crystal	symmetry	case	method	γ_surf [J m-2]	lab value
Ir5Pt	Cmmm, no. 65	(100) surface, 5.8 Å film	DFT-PBEsol	3.09	-
TiTa2Ru4Al	P4/mmm	(110) surface, 8.7 Å film	DFT-PBEsol	2.56	-
hcp Au	-	(11-20) surface, 5.7 Å film	EAM (force field)	0.95	Au (Fm-3m): mean surface energy 1.35 J/m²
Sc2PdAg	Fm-3m, no. 225	(110) surface, 4.7 Å film	AM05	1.32	-